Q: What does PET-OMat-S (machine-learned potential) give for In2Ga2Se3S [Fmm2, No. 42] (remark: doubtful: the cell and its end members may not have kept one structure)?
A: The energy of mixing from InGaSe2 and InGaS2 in the I4/mcm structure is 2.202 meV/atom.